crystal; space group; system; method; remark; result
tetragonal VB (vanadium monoboride); No. 141; (0 0 1) facet; r2SCAN; -; WF 3.9 eV
cubic ZnBe3Te4; No. 215; -; Boltzmann equation in r2SCAN; -; "proportion of κL due to wave-like phonon tunnelling at 300 K (Boltzmann equation, r2SCAN) 0.72 %; r2SCAN Boltzmann-transport lattice thermal conductivity anisotropy (highest/lowest direction) at 300 K 1.00; 300 K lattice thermal conductivity (LTC) in the lowest-κ direction from r2SCAN Boltzmann transport calculations 24.18 W m-1 K-1; mean ratio of phonon line width to phonon frequency at 300 K (DFT-BTE, r2SCAN) 0.46 %; r2SCAN direction-averaged lattice thermal conductivity κL at 300 K 24.2 W m-1 K-1"
Th6AsS4; C2/m; -; r2SCAN; -; average volume per atom 26 Å³ per atom
monoclinic ordered WTe0.5Se0.5S; No. 6; -; r2SCAN+rVV10; -; theoretical direct gap Eg^dir 1.56 eV
trigonal CsPrMgCd2S5; No. 156; -; r2SCAN; -; average volume per atom 27 Å³ per atom
hexagonal Mn2W3O8; No. 186; -; r2SCAN+U; -; "density ρ 8.64 g/cm3; E_hull (compound itself excluded from the hull) 92 meV/atom"
cubic ordered Mg0.25Hg0.75Se; No. 215; -; HSE06; -; theoretical bandgap energy 0.8 eV
tetragonal ordered Mg0.5Zn0.5S; No. 115; bands: hse06, direction: fastest, kelvin: 300, field: 100, length: 50, deformation: 0.5; ensemble Monte Carlo (on r2SCAN's valleys corrected by HSE06, with an input set by hand); with an input chosen by hand; "mean electron velocity over the first 50 nm of travel (E = 100 kV/cm) 1.48 10⁷ cm/s; MC-simulated electron mobility μn along the applied field 300 cm² V⁻¹ s⁻¹"
tetragonal BeAl2S4; No. 82; -; r2SCAN; -; theoretical bandgap energy 3.4 eV
CdInSbTe; R3m; -; r2SCAN; -; "modulus of elasticity in shear 18 GPa; modulus of elasticity 48 GPa"
tetragonal Nb6PbTe; No. 129; -; linear response in r2SCAN; -; electron-phonon coupling constant λ 0.69
L11 PtAg; R-3m; -; r2SCAN; -; "density ρ 15.70 g/cm3; E_hull (compound itself excluded from the hull) -26 meV/atom; E_coh 4.36 eV atom⁻¹; electronic density of states at the Fermi level N(EF) 0.39 per eV per atom"
Ag2HgSiO4; Fmm2; (111) surface; r2SCAN; -; γ_surf 0.6 J/m²
orthorhombic ZnAlNOF6(1 1 0) surface; No. 62; -; r2SCAN; -; γ_surf 0.5 J/m²
trigonal B22P3S4; No. 164; -; r2SCAN; -; theoretical bandgap energy 1.4 eV
stannite-type Cu2HgSiTe4; -; -; Boltzmann equation in r2SCAN+rVV10; -; "proportion of κL due to wave-like phonon tunnelling at 300 K (Boltzmann equation, r2SCAN) 3.21 %; r2SCAN Boltzmann-transport lattice thermal conductivity anisotropy (highest/lowest direction) at 300 K 1.27; 300 K lattice thermal conductivity (LTC) in the lowest-κ direction from r2SCAN Boltzmann transport calculations 2.21 W m-1 K-1; mean ratio of phonon line width to phonon frequency at 300 K (DFT-BTE, r2SCAN) 2.16 %; average κL at 300 K (BTE, r2SCAN) 2.61 W m-1 K-1"